formula & space group & theory & magnetic moment per atom [μB per atom] \\
\hline
tetragonal Ba$_{8}$Ta$_{7}$MoO$_{16}$N$_{8}$ & P4mm & r²SCAN & 0.00 \\